DFT results

Crystal	Space group	Case	Functional	ρ [g/cm³]	Mean distance to the closest neighbouring atom [Å]	Distance from indium to the closest atom in its first coordination shell [Å]	Largest In–ligand distance in the first coordination shell [Å]	out-of-plane strain normal to (110) [%]
cubic Al1 Ga6 In1 Sb8	F-43m	(110) plane strained biaxially by +1%	r²SCAN	5.281	2.678	2.781	2.789	-0.541